Simulation summary

Sc3SiC [Pm-3m], Ni substituting for Si, 1 in 7 by HSEsol -> density of states within about 0.4 eV of the Fermi level 0.280 states/eV per atom
MgSc2Au4Al [R-3m], Li-on-Mg substitution, 1 in 4 by hybrid DFT (HSE06) -> density of states within about 0.4 eV of the Fermi level 0.369 states/eV per atom
MgPtCu4 [F-43m], In substituting for Mg, 1 in 4 by r²SCAN+SOC -> density of states within about 0.4 eV of the Fermi level 0.356 states/eV per atom
Mg3Hf3Zr [P63/m], neutral Hf vacancy, 28-atom cell by SCAN+rVV10 -> density of states within about 0.4 eV of the Fermi level 0.854 states/eV per atom
Au7CuAl2 [I4/mmm] by r²SCAN+D3(BJ) -> density of states within about 0.4 eV of the Fermi level 0.294 states/eV per atom
Y3Co2Al9 [C2/m], neutral Co on the Y site (17-fold site), 28-atom cell by DFT (LDA) -> density of states within about 0.4 eV of the Fermi level 0.584 states/eV per atom
copper aluminate [I4_1/amd], Mg-on-Cu substitution, 1 in 4 by DFT (r2SCAN) (remark: doubtful: the cells may differ in a second way, such as a distortion that only some of them made, so their differences needn't come from the stated change) -> density of states within about 0.4 eV of the Fermi level 0.110 states/eV per atom
Sc4AgZn5 [P4/mmm] by DFT-PBEsol -> density of states within about 0.4 eV of the Fermi level 0.685 states/eV per atom
Sn2Ge5Si [Pm] by DFT (LDA) -> density of states within about 0.4 eV of the Fermi level 0.064 states/eV per atom
manganese aluminum [P4/mmm], In-on-Al substitution, 1 in 16 by hybrid DFT (HSE06) -> density of states within about 0.4 eV of the Fermi level 0.431 states/eV per atom, spin polarisation near the Fermi level -47.19 %, net spin moment of the cell 54.11 μB, largest spin moment on one atom 3.589 μB
distrontium cuprate [Immm], Rh-on-Sr substitution, 1 in 10 by hybrid DFT (HSE06) (remark: doubtful: the cell isn't fully relaxed) -> density of states within about 0.4 eV of the Fermi level 0.000 states/eV per atom, net spin moment of the cell 0.000 μB, largest spin moment on one atom 0.706 μB
Ge2Si5C5 [P3m1], neutral Si self-interstitial, 48-atom cell by optPBE-vdW -> density of states within about 0.4 eV of the Fermi level 0.100 states/eV per atom
Cu3Si2 [R-3m], neutral Si on the Cu site (next to 6 Cu and 6 Si), 35-atom cell by hybrid DFT (HSE06) -> density of states within about 0.4 eV of the Fermi level 0.204 states/eV per atom
GdV2O4 [I4_1/amd] by DFT-PBEsol (remark: not the ground state) -> density of states within about 0.4 eV of the Fermi level 0.589 states/eV per atom, spin polarisation near the Fermi level 13.70 %, largest spin moment on one atom 6.800 μB
WVO4 [Pmn2_1] by HSE12s -> density of states within about 0.4 eV of the Fermi level 0.089 states/eV per atom, spin polarisation near the Fermi level 22.35 %, largest spin moment on one atom 1.573 μB
SrCu2O3 [Cmmm], Sc-on-Cu substitution, 1 in 12 by DFT (LDA) -> density of states within about 0.4 eV of the Fermi level 0.311 states/eV per atom
MgPd7Te2 [I4/mmm] by r²SCAN+rVV10 -> density of states within about 0.4 eV of the Fermi level 0.429 states/eV per atom
YPt2Ge [Pnma], In-on-Ge substitution, 1 in 8 by r²SCAN+SOC -> density of states within about 0.4 eV of the Fermi level 0.328 states/eV per atom
Au3Cu [Pm-3m], Na-on-Cu substitution, 1 in 8 by hybrid DFT (HSE06) -> density of states within about 0.4 eV of the Fermi level 0.238 states/eV per atom
Y4RhNi [C2/c] by HSEsol -> density of states within about 0.4 eV of the Fermi level 0.820 states/eV per atom
thorium disilicide [P6/mmm], neutral Si self-interstitial, 24-atom cell by r²SCAN+SOC -> density of states within about 0.4 eV of the Fermi level 0.550 states/eV per atom
MgCu2SnTe4 [P-42m] by r²SCAN+D3(BJ) (remark: doubtful: the average over energy may be far from the value at the Fermi level itself, and can even change the other way) -> density of states within about 0.4 eV of the Fermi level 0.190 states/eV per atom
Nb3ZnMg2 [P4/mmm] by DFT (r2SCAN) -> density of states within about 0.4 eV of the Fermi level 0.654 states/eV per atom
Ta5Nb2C7 [R-3m] by DFT (LDA) -> density of states within about 0.4 eV of the Fermi level 0.328 states/eV per atom
MgLaZn [P31m], Ni-on-Zn substitution (next to 6 La and 3 Mg), 1 in 9 by hybrid DFT (HSE06) -> density of states within about 0.4 eV of the Fermi level 0.710 states/eV per atom
HfWN2 [P-6] by DFT (r2SCAN) -> density of states within about 0.4 eV of the Fermi level 0.155 states/eV per atom
TiV5 [P2/m] by DFT (r2SCAN) -> density of states within about 0.4 eV of the Fermi level 1.579 states/eV per atom, shear modulus (Hill average) 26.75 GPa, Young's modulus (Hill average) 76.29 GPa, Poisson's ratio (Hill average) 0.426, longitudinal speed of sound in a polycrystal 5.864 km/s, transverse speed of sound in a polycrystal 2.106 km/s
Hf4NbC2N3 [I4mm], neutral C vacancy (next to 2 Hf and 4 Nb), 50-atom cell by DFT-PBEsol -> density of states within about 0.4 eV of the Fermi level 0.296 states/eV per atom
face-centered cubic iridium by DFT (LDA) -> density of states within about 0.4 eV of the Fermi level 0.949 states/eV per atom
niobium diselenide [P6_3/mmc] by r²SCAN+D3(BJ) -> density of states within about 0.4 eV of the Fermi level 0.606 states/eV per atom
Pt4S6SeTe [P3m1], neutral Pt vacancy (site 4 of 4), 36-atom cell by r²SCAN+D3(BJ) -> density of states within about 0.4 eV of the Fermi level 0.288 states/eV per atom
Z phase (NbCrN), vanadium-on-Nb substitution, 25% V by DFT (LDA) -> density of states within about 0.4 eV of the Fermi level 0.465 states/eV per atom